Computed values

| Formula | Case | Functional | Remark | Result |
|---|---|---|---|---|
| 3C-carborundum | Co on the Si site, in its lowest form at each charge | r2SCAN | not checked against measurements | relaxation volume (charge state +1, electron reservoir at the VBM) -0.3 Å^3; relaxation volume in charge state +1 with the Fermi level at the conduction band minimum -0.8 Å^3; dE_f/dε_∥ ((001) biaxial strain, tension positive, charge state +1, E_F = E_VBM) 6 meV/%; dE^f/dε under [110] uniaxial tension, charge state +1, E_F = E_V 3 meV/% |
| CCHCHCCO(ads) on Rh(211) | - | rev-vdW-DF2 | this method missed its lab check | E_form (ref. CH4(g), H2O(g), H2(g)) 5.27 eV |